Crystal  Symmetry  System  Theory  Result
(010) Ba2Cu2HfS5 surface  C2/m, #12  thickness t = 3.9 Å  r2SCAN meta-GGA  ionization potential 4.81 eV
(110) AuO surface  I4_1/a, #88  thickness t = 4.8 Å  WC  work function 6.27 eV
CsLi2Sb  Pmmn, #59  Bi on the Sb site (BiSb), 1 in every 8 substituted  mBJ  calculated widest gap near the Fermi level 1.747 eV; calculated gap between filled and empty levels 1.747 eV
Ti3Br5Cl  Cm, #8  -  HSE06+D3  volume 22.1 Å³/atom